DFT results

According to DFT (PBE), MnCoPd3Ni3 (P4mm) (-2% uniaxial strain along [001]) has a net moment of 1.05 μB/atom.

According to DFT (PBE), Pb2NbRuO6 (P4/mmm) (-2.25% biaxial strain in the (001) plane) has a net moment of 0.11 μB/atom.

According to BLYP, CaMn2Sb2 (P-3m1) (-2.4% biaxial strain in the (0001) plane, other dimensions held) has a net moment of 0.00 μB/atom.

At the DFT (PBEsol) level, cubic perovskite rubidium trifluoromanganate (on the lattice of RbVF3) shows a net moment of 0.00 μB/atom.